DFT results

Formula & System & Method & Remark & IR intensity per cell with the field normal to the surface [km/mol] \\
\hline
a-SiO$_2$ surface at a coverage of 4.1 OH/nm² & band of the Si-O stretch of OH bonded to Si (mixed with the Si-O stretch of O bonded to Ru and Si; the highest in wavenumber of 3 such; one mode per cell) at the reacting site after the step O-H* + O-Ru(C5H5)* → (O)2Ru* + CpH (earlier: RuCp2 binds at O-H and loses Cp as CpH), cell area 1.5 nm² & rev-vdW-DF2 & not checked against measurements; one small patch, and a learned potential made the glass; the product may have lower forms & 0.0 \\